Simulation summary

PBE0-D3(BJ)/SMD//B3LYP-D4 run on aqueous cleavage of the Sb-O bond of Sb(OH)2-OSb(OH)2 (a cluster model of the native oxide of a III-V compound of Sb) by HF, 3 additional explicit water molecules, 1 M etchant, associative mechanism (remark: this method missed its lab check; the change with temperature is unreliable) finished: log10 of the per-bond transition state theory rate in s⁻¹ at 80 °C in 1 M etchant = 6.9
ωB97M-V//ωB97X-D3(BJ) run on the reactant complex of the gas-phase ligand exchange WH2Cp2 + AlCl3 → WH2CpCl + AlCpCl2, singlet (remark: not checked against measurements) finished: enthalpy relative to the separated reactants at 298 K = -153.8 kJ/mol
HSE06-D3(BJ)//r²SCAN+rVV10 run on clean Si(001)-(2×1) apart from the reaction site, reaction SiH2* → SiH* + H* (decomposition of an adsorbed fragment; the group's H moves to a surface Si atom that is bonded to its site) bridging neighbouring atoms of two dimers in one row (Ge and Ge), 2.36 nm² surface cell (remark: r2SCAN+rVV10 missed its lab check on barriers; a state with two lone dangling bonds may have a lower, spin-polarized form) finished: E_a = 1.15 eV, reverse activation barrier E_a(rev) = 0.93 eV
HSE06 hybrid DFT run on ZnInGaO4 (R3m), As on In's site, ordered model, charge +2 (remark: its small supercell probably lowers the symmetry) finished: on-site force constant of As along the softest direction = 24.8 eV/Å², on-site IFC of As (intermediate axis) = 30.8 eV/Å², maximum principal value of the onsite force-constant tensor Φ_ii of the arsenic atom = 30.9 eV/Å²
transition-state theory on r²SCAN+rVV10 run on clean (111) facet of Cu, reaction HfCl4 → HfCl3* + Cl* at a full inhibitor layer of ethanol (bound by EtOH → C2H5O* + ½ H2; 4.7 per nm²), less one molecule per cell,, in-plane cell area 1.48 nm², pressure of the gas 10 Pa (remark: not checked against measurements; the inhibitors move aside, over an unknown barrier; with estimated vibrations) finished: log10(k_−1/s⁻¹) for the reverse step at 250 °C = 10.7
DFT (PBEsol) run on β-Si₃N₄(0001) (NH₂: 6.0 nm⁻², NH: 6.0 nm⁻²), band of the antisymmetric N-H stretch of weakly hydrogen-bonded NH2 bonded to Si (2 modes per cell) at the reacting site before the step N-H* + SiH3(NiPr2) → N-SiH3* + HNiPr2, cell area 1.5 nm² (remark: such values missed their lab check in r2SCAN+rVV10) finished: intensity-weighted centroid of the harmonic frequencies = 3509 cm^-1
rev-vdW-DF2//r²SCAN+rVV10 run on initially clean m-ZrO₂(1̄11) after O → 2 F exchange at 5.3 O sites per nm², reaction O(surface) + F2(g) → 2 F(surface) + 1/2 O2(g), 1.33 nm² surface cell (remark: not checked against measurements) finished: coverage-averaged reaction energy, 0 → this coverage = -4.79 eV
ωB97X-D3(BJ) run on gaseous MoO2ClBr⁻, doublet, anion of: bromochlorodioxomolybdenum finished: chlorine–molybdenum–oxygen angle = 111 degrees, O–Mo–O interatomic angle = 117 degrees
scalar-relativistic r²SCAN run on isolated neutral Ru–Bi atom pair, lowest-lying state found, unrestricted orbitals finished: total spin squared ⟨S²⟩ at an interatomic distance of 0.4 Å = 0.76, total spin squared ⟨S²⟩ at an interatomic distance of 0.45 Å = 0.75, total spin squared ⟨S²⟩ at an interatomic distance of 0.5 Å = 0.75, total spin squared ⟨S²⟩ at an interatomic distance of 0.6 Å = 0.75, total spin squared ⟨S²⟩ at an interatomic distance of 0.7 Å = 0.77, total spin squared ⟨S²⟩ at an interatomic distance of 0.8 Å = 0.76
r²SCAN with HSE06 band edges run on tetragonal BaTiO₃, C incorporated on the Ti sublattice, using elemental reference phases for the atomic chemical potentials (remark: the perfect host is probably unstable at 0 K; not checked against measurements) finished: defect formation energy with E_F halfway between the VBM and CBM = 6.96 eV, most stable charge state with the Fermi level at midgap = 0.00 e
r²SCAN on r²SCAN+rVV10 geometries run on a free-standing (101) film of 8 cation layers cut from polar orthorhombic (Pca21) Hf0.5Zr0.5O2, polar axis c, Hf and Zr in alternate planes, with 1 × (F⁻ added on the positive face and O replaced by F on the negative face) per 37 Å² cell (remark: not checked against measurements) finished: surface energy per unit area (mean of both faces, relative to the crystal and free HF and H2O at 0 K) = 1.04 J m⁻², formation energy relative to bulk monoclinic P21/c and gas-phase HF and H₂O at 0 K = 353.5 meV per cation, E(parent bulk) − E(monoclinic P21/c bulk) = 54.6 meV per cation, E(modified film + released H₂O) − E(bare film + consumed HF), per pair of charges added to the faces = -4.182 eV, vacuum level difference between the polar faces (positive minus negative) = -0.51 eV
optB88-vdW//r²SCAN+rVV10 run on TiN (100), bare, reaction Ru(dmbd)(CO)3 → Ru(CO)3* + dmbd* (Ru(dmbd)(CO)3 = tricarbonyl(2,3-dimethylbutadiene)ruthenium) at a full inhibitor layer of butanethiol (bound by BuSH → C4H9S* + ½ H2; 5.6 per nm²), less one molecule per cell,, 1.78 nm² supercell (remark: not checked against measurements; from a constrained structure, not a true saddle; the inhibitors move aside, over an unknown barrier; the reference layer relaxed to a lower form) finished: ΔE_TS (vs. separated reactants) = 4.24 eV, transition-state destabilization by the inhibitor (positive if raised), inhibited minus uninhibited surface at their respective best sites = 5.16 eV
r²SCAN+rVV10 run on cluster of 3 Ir atoms on a MoSe₂ monolayer, unreacted with the surface (remark: this method missed its lab check; the flat form isn't level) finished: energy of the heaped or upright form less the flat-lying form = -0.69 eV
r²SCAN + Landauer transport run on Zn at the (10-13)[1-210] symmetric tilt grain boundary in hcp Ru, substituting for Ru, 1.5 solute atoms per nm² (remark: this method missed its lab check on pure metals' clean boundaries; may not be converged) finished: RA_doped − RA_clean = 0.079 fΩ m², specific resistance (resistance × area) = 0.397 fΩ m², electron reflection coefficient R (mean) = 41.2 %, Landauer conductance per unit cross-sectional area = 1.037 ×10¹⁵ S/m²
ωB97M-V//ωB97X-D3(BJ) run on gas-phase dissociation Te(tBu)F⁻ → TeF + tBu⁻ (remark: not checked against measurements) finished: 0 K dissociation energy = 3.24 eV
DFT (PBEsol) run on cubic BAs, H at an interstitial site, charge state q = 0, spin S = 1/2 (remark: from a small supercell, whose images affect the defect strongly; rough, as an atom is too loosely held to be harmonic) finished: on-site force constant of H along the softest direction = 1.2 eV/Å², on-site IFC of H (intermediate axis) = 1.2 eV/Å², maximum principal value of the onsite force-constant tensor Φ_ii of the hydrogen atom = 19.1 eV/Å²
r²SCAN+rVV10 run on undoped tetragonal ZrO₂ (P42/nmc) with charge-uncompensated vacancies on 4.69% of O sites, no external stress, supercell composition Zr₃₂O₆₁ (remark: not checked against measurements) finished: shortest edge length of the pseudo-cubic unit cell = 5.073 Å, intermediate edge length of the pseudocubic cell = 5.074 Å, longest cell edge in the pseudocubic setting = 5.183 Å
LAK on r²SCAN geometries run on amorphous In-Ga oxide (In:Ga = 1:1), Ga atom (neighbours O at 1.82, 1.83 and 1.90 Å; nearest metal Ga at 3.15 Å; 1.87 Å from the defect) with the most spin in its sphere at an O vacancy (charge +1; the missing O was bonded to 3 Ga; nearest metals Ga at 1.9 Å, Ga at 2.1 Å, Ga at 2.3 Å, Ga at 3.3 Å and In at 3.4 Å) (remark: not checked against measurements; a learned potential made the glass; the structure isn't a minimum in HSE06; it may ionize in a larger cell; the isotropic part lacks core polarization; this form is never the stable one in HSE06) finished: isotropic hyperfine parameter for ⁶⁹Ga = 1696 MHz, ⁶⁹Ga principal HFCC (smallest in magnitude) = 1632 MHz, principal ⁶⁹Ga HFCC (middle in magnitude) = 1635 MHz, principal value of A(⁶⁹Ga) with the largest magnitude = 1822 MHz
transition-state theory with Eckart tunneling on r²SCAN-D4//ωB97X-D3(BJ) run on the gas-phase ligand exchange GeCl4 + SiH3N(CH3)2 → GeCl3N(CH3)2 + SiH3Cl (remark: not checked against measurements; part of the path wasn't followed, so the barrier may be higher) finished: log10 k at 100 °C (high-pressure limit, k in cm³ molecule⁻¹ s⁻¹) = -23.8, log10 k at 200 °C (high-pressure limit, k in cm³ molecule⁻¹ s⁻¹) = -22.1, log10 k at 300 °C (high-pressure limit, k in cm³ molecule⁻¹ s⁻¹) = -21.0, log10 k at 400 °C (high-pressure limit, k in cm³ molecule⁻¹ s⁻¹) = -20.2
r²SCAN-D4//ωB97X-D3(BJ) run on gas-phase electron-impact dissociative ionization e + Nb(OH)₃ → Nb(OH)₂⁺ + OH + 2e (remark: not checked against measurements; a ground state's spin is unsure) finished: thermochemical onset at 0 K = 11.56 eV
ωB97M(2)//PBE0-D3(BJ) run on gas-phase reaction SbH2(OiPr) → SbH + iPrOH (remark: not checked against measurements) finished: ΔrH(298 K) = 99.9 kJ/mol
LAK on r²SCAN geometries run on Si3Ge (P-4m2) with As on 0.694% of the Si sites (2.5×10²⁰ cm⁻³), ordered alloy, periodic array of neutral dopants, site beside 2 Si and 2 Ge, at the undoped r2SCAN lattice, site symmetry mm2, no spin-orbit coupling (remark: not checked against measurements; another form is close in energy, and other methods may prefer it; the sampled k-points may miss some valleys) finished: E_F − E_CBM = 0.223 eV
HISS run on regular As-As bond with added 2 H near the interface of Al2O3 on As-terminated In0.5Ga0.5As(001), 1.2 Å into the In₀.₅Ga₀.₅As from its upper (001) interface with Al₂O₃, arsenic-terminated (interface 1) (remark: one site in one model; includes a wider rearrangement of the stack; not checked against measurements) finished: E_bind(2 H) referenced to free atoms, positive for binding, q = +2 for both initial and final states = 5.64 eV, binding energy (positive if bound) relative to 2 free H atoms (Fermi level at the VBM of In0.5Ga0.5As) = 5.45 eV, binding energy (positive if bound) relative to 2 free H atoms (Fermi level at mid-gap of In0.5Ga0.5As) = 4.68 eV
scalar-relativistic r²SCAN run on an isolated pair of neutral F and Hg atoms, lowest electronic state found, positive if the Hg end is positive finished: μ(R = 0.25 Å) = -0.36 D, μ(R = 0.3 Å) = -1.37 D, μ(R = 0.35 Å) = -1.77 D, μ(R = 0.4 Å) = 3.45 D, μ(R = 0.45 Å) = 3.15 D, μ(R = 0.5 Å) = 3.13 D
PBEsol on r²SCAN+rVV10 geometries run on Ca-substituted perovskite SrTiO₃ (4 Ca on Sr sites per 8 formula units), epitaxial (110) film, in-plane biaxial strain of +2%, single quasirandom supercell with P1 symmetry, a ≤ b in pseudocubic notation (remark: this method missed its lab check; for one orientation of the dopants) finished: electronic dielectric constant along a = 5.97, bb component of the electronic dielectric tensor = 5.47, optical-frequency dielectric constant for E ∥ c = 5.80
transition-state theory on HSE06-D3(BJ)//r²SCAN+rVV10 run on alpha-cristobalite SiO₂(101) with 4.9 surface hydroxyls per nm² present as single silanols, reaction O-H* + Ru(EtCp)2 → O-Ru(EtCp)* + EtCpH (Ru(EtCp)2 = bis(ethylcyclopentadienyl)ruthenium) at a full inhibitor layer of (dimethylamino)trimethylsilane (bound by SiMe3(NMe2) + H* → SiC3H9* + C2H7N; 2.5 per nm²), less one molecule per cell,, in-plane cell area 1.63 nm², pressure of the gas 10 Pa (remark: not checked against measurements; from a constrained structure, not a true saddle; the separated products may be too high; with estimated vibrations) finished: log10 of the site-normalised net rate (s⁻¹) at 150 °C, parallel reactions not considered = -25.8, log10 of the site-normalised net rate (s⁻¹) at 250 °C, parallel reactions not considered = -21.5, log10 of the site-normalised net rate (s⁻¹) at 350 °C, parallel reactions not considered = -18.5
r²SCAN+rVV10 run on TiO₂ in the anatase structure with Ti-site substitution of 2 Te per 8 f.u., one quasi-random realization, no residual stress (remark: this method missed its lab check; these methods wrongly put other TiO2 phases below rutile) finished: ΔE vs. rutile = -50.6 meV per formula unit
DD-PBE0 on r²SCAN geometries run on one Ru atom inserted into an a-C:H network containing 36% hydrogen, net charge 0, mean of per-cell minimum-energy sites (remark: not checked against measurements; the glass is a bond-switching model; the glass settled further in some cells) finished: solution energy relative to an isolated Ru atom = -2.84 eV
scalar-relativistic Hartree-Fock run on isolated neutral Na–Ga atom pair, lowest-energy electronic solution found, classical scattering integral over the repulsive part of the pair potential, energy as E_CM (remark: not checked against measurements) finished: transport cross section at 100 eV = 2.83 Å², transport cross section at 300 eV = 1.68 Å², transport cross section at 1000 eV = 0.797 Å², transport cross section at 3000 eV = 0.363 Å²
RPBE run on Al₃Lu (Pm3̄m), Al_Lu-V_Lu pair (remark: the same calculation in r2SCAN missed its lab check on diffusion in compounds; a lower path may exist) finished: E_m = 2.97 eV, sum of defect formation energy and migration barrier, stoichiometric crystal at 300 °C = 5.43 eV
r2SCAN meta-GGA run on wurtzite Al₀.₆₇Sc₀.₃₃N co-doped with Zn (2.08% of cation sites) and Ti (2.08% of cation sites), fully relaxed, single Al₃₀Sc₁₆TiZnN₄₈ SQS (remark: the same calculation in r2SCAN+rVV10 missed its lab check) finished: high-frequency dielectric constant perpendicular to the c axis = 5.07, extraordinary component of the high-frequency dielectric tensor, E ∥ c = 5.35
ωB97M-V//ωB97X-D3(BJ) run on gaseous Ru(O2CH), name: (formato)ruthenium (remark: not checked against measurements) finished: IP_vert = 8.30 eV, AIE = 7.81 eV, adiabatic electron affinity (EA_a) = 0.95 eV